Simulation summary

Nb15Ti [Pm-3m, no. 221] by PBEsol → mean density of states in a window of roughly ±0.4 eV centred on E_F 1.456 states/eV per atom
Ti2ZnAl3 [P63/mmc], (10-10) surface, 8.9 Å film by BEEF-vdW (remark: doubtful: it includes the strain energy of another functional's geometry) → surface energy 1.73 J m⁻²
Cu4RhSc [F-43m, no. 216], neutral Sc_{Rh} defect, 24-atom cell by WC → mean density of states in a window of roughly ±0.4 eV centred on E_F 0.629 states/eV per atom
ordered Cd0.4Zn0.6S0.6Se0.4 [Cm, no. 8] by HSE06 → computed largest gap near E_F 1.712 eV, computed E_LUMO − E_HOMO 1.712 eV
CaGe2As2 [R-3m], sheet, 2 layers by LDA (remark: doubtful: the gap is so narrow that the bands may be crossed or inverted) → computed lowest direct band-gap energy E_dir 0.201 eV
(010) Au3Pd4Sn2 surface [C2/m, no. 12], 8.3 Å film by r2SCAN → mean nearest-neighbor separation 2.739 Å, slab thickness d between the centres of the outermost atoms 6.341 Å, shortest nearest-neighbor distance 2.678 Å
CaCuPtO4 [Imma], neutral Pt vacancy, 28-atom cell, from the pure elements by r2SCAN (remark: doubtful) → ΔE_f 4.22 eV
Pb7S2Te5 [P-1], Sb substituting for Pb (next to 6 Te), 1 in 14 by PBEsol (remark: doubtful) → energy of substitution 0.98 eV
Al2Y8Zn [P-1, no. 2], Sr_{Y} defect (next to 2 Al, 10 Y and 1 Zn), 1 in 24 by BLYP → mean density of states in a window of roughly ±0.4 eV centred on E_F 1.117 states/eV per atom
(100) In8Sn3 surface [C2/m, no. 12], 15.3 Å film by GAM (remark: doubtful: it includes the strain energy of another functional's geometry) → surface energy 0.61 J m⁻²
Lu2O3 (lutetium oxide) [R-3c, no. 167], (0001) surface, 9.8 Å film by PBEsol → IP 3.34 eV
(110) HfNZr4 surface [P-1, no. 2], 7.4 Å film by HSE06 → work function Φ 3.57 eV
(100) InPu2Rh2 surface [P4/mbm, no. 127], 11.1 Å film by PBEsol → magnetic moment 2.02 μB/atom
NbRhCuIn [F-43m] by PBEsol (remark: without LO-TO splitting) → highest phonon wavenumber at q = 0 (without LO–TO splitting) 188 cm-1
ZrIrCuAl [F-43m], neutral Al-on-Zr antisite, 32-atom cell by r2SCAN → mean density of states in a window of roughly ±0.4 eV centred on E_F 0.526 states/eV per atom
RbRuF6, (11-20) film, about 8 Å thick by HISS → largest atomic spin magnetic moment 1.982 μ_B
Al3CoNi2Ru2 [R3m, no. 160], neutral Ni_{Co} defect, 32-atom cell, from the pure elements by HSE06 (remark: doubtful: it includes the strain energy of another functional's geometry) → ΔE_f -0.04 eV
Y5ZrSb6 [C2/m], neutral Zr-on-Y antisite (site 2 of 3), 36-atom cell, from the pure elements by PBEsol → ΔE_f 1.34 eV
(100) Au3Cu surface [Pmmn, no. 59], 11.6 Å film by HSE06 → computed energy band gap 0.00 eV [expt.: bulk Au3Cu (ordered L1_2, Pm-3m): band gap = 0 eV (metallic, no gap)]
Sc4IrCu2Zn [R-3m] by BEEF-vdW → mean density of states in a window of roughly ±0.4 eV centred on E_F 0.722 states/eV per atom
Ir9ScTi2 [P4/mmm, no. 123], Ag_{Ir} defect (site 1 of 4), 5.56% Ag by HSE06 → mean density of states in a window of roughly ±0.4 eV centred on E_F 0.587 states/eV per atom
Cu2NiTi5 [I4/mmm, no. 139] by r2SCAN → enthalpy of formation -0.04 eV/atom
Ni4Zn3Ge [I4/mmm], (100) surface, 3.8 Å film by r2SCAN → surface energy 1.56 J m⁻²
ZnMnSiO5 [P-1], neutral Mn-on-Zn antisite, 32-atom cell by DD-r2SCANH (remark: not the ground state) → computed largest gap near E_F 2.263 eV, computed E_LUMO − E_HOMO 2.263 eV, M_tot per cell 17 μ_B, largest atomic spin magnetic moment 4.260 μ_B